First-principles data

Compound; Space group; Theory; Calculated direct band gap [eV]; Calculated electronic band gap Eg with SOC included [eV]
Li2HgMnCl6; R3; r²SCAN+U; 2.47; 2.46